Hf4AsN4Te in Pmma; r2SCAN meta-GGA; shear modulus 68 GPa; Young's modulus 178 GPa
PbHf4O2 in P63/mmc; r2SCAN meta-GGA; shear modulus 78 GPa; Young's modulus 199 GPa
Ag5Os4Re5Hf12 in P4/m; r2SCAN meta-GGA; shear modulus 79 GPa; Young's modulus 206 GPa
Al3Ir5Sc8Ba2 in I4/mmm; DFT (PBEsol); shear modulus 19 GPa; Young's modulus 48 GPa
ThYSi2 in Pmma; r2SCAN meta-GGA; shear modulus 54 GPa; Young's modulus 136 GPa
GaCsPo2 in C2/c; r2SCAN meta-GGA; shear modulus 6 GPa; Young's modulus 17 GPa
Ni3Sb in I4/mmm; r2SCAN meta-GGA; shear modulus 80 GPa; Young's modulus 209 GPa
Ir3RhP2 in I41md; r2SCAN meta-GGA; shear modulus 104 GPa; Young's modulus 278 GPa
Al3BC in Pnma; r2SCAN meta-GGA; shear modulus 139 GPa; Young's modulus 319 GPa
Pt2Cs3 in R-3; r²SCAN+rVV10; shear modulus 5 GPa; Young's modulus 13 GPa
In4Tl2AuRbCs in I4mm; r²SCAN+rVV10; shear modulus 10 GPa; Young's modulus 27 GPa
WTa2S6 in P63/mcm; DFT (PBEsol); shear modulus 31 GPa; Young's modulus 76 GPa
CoTe in P4/nmm; r²SCAN+rVV10; shear modulus 24 GPa; Young's modulus 57 GPa
NbTaC in P-3m1; r2SCAN meta-GGA; shear modulus 118 GPa; Young's modulus 306 GPa
Cu6RbO8 in Pmmm; r2SCAN meta-GGA; shear modulus 20 GPa; Young's modulus 54 GPa
KC2Sb in P21/m; r2SCAN meta-GGA; shear modulus 27 GPa; Young's modulus 64 GPa
Pd2Ta in Immm; DFT-LDA; shear modulus 92 GPa; Young's modulus 247 GPa
Ta2Te2O11 in P21/c; r2SCAN meta-GGA; shear modulus 98 GPa; Young's modulus 232 GPa
AlY2N3 in C2/c; r2SCAN meta-GGA; shear modulus 81 GPa; Young's modulus 207 GPa
MgCsSb in P4/nmm; r2SCAN meta-GGA; shear modulus 12 GPa; Young's modulus 31 GPa
TiAlLaBaO6 in P4mm; r2SCAN meta-GGA; shear modulus 120 GPa; Young's modulus 298 GPa
SnPd4Sc3 in Im-3m; r2SCAN meta-GGA; shear modulus 37 GPa; Young's modulus 101 GPa
Cu3RhH in C2/m; r2SCAN meta-GGA; shear modulus 60 GPa; Young's modulus 162 GPa
NaOH·H2O in P21/c; r²SCAN+rVV10; shear modulus 14 GPa; Young's modulus 35 GPa
MnSbO4 in Cmmm; r²SCAN+U; shear modulus 83 GPa; Young's modulus 212 GPa
MgPt in R-3m; r2SCAN meta-GGA; shear modulus 34 GPa; Young's modulus 95 GPa
CrNaAs in P4/nmm; r²SCAN+rVV10; shear modulus 27 GPa; Young's modulus 68 GPa
Na2PtAl2 in R-3m; r2SCAN meta-GGA; shear modulus 41 GPa; Young's modulus 100 GPa
NiMg2Nd in Cmcm; r2SCAN meta-GGA; shear modulus 27 GPa; Young's modulus 69 GPa
VTaO5 in C2/c; r²SCAN+U+rVV10; shear modulus 47 GPa; Young's modulus 112 GPa
GaRh3As2 in Pnma; r²SCAN+rVV10; shear modulus 79 GPa; Young's modulus 208 GPa
RuLaBaGeO in P4/nmm; r2SCAN meta-GGA; shear modulus 33 GPa; Young's modulus 86 GPa